Computed values

Ba2 Ir2 O1 S3 (Pm) / mBEEF (remark: doubtful: it includes the strain energy of another functional's geometry) / mixing enthalpy with respect to Cmcm BaIrO₂ and Cmcm BaIrS₂ 62.17 meV atom⁻¹